Calculated properties

Formula	Space group	Functional	Remark	E_mix (ref. Bi2Se2Te and Bi2S2Te, both R-3m) [meV per atom]
Bi2SSeTe	Cm	LDA (VWN)	doubtful: it includes the strain energy of another functional's geometry	-0.091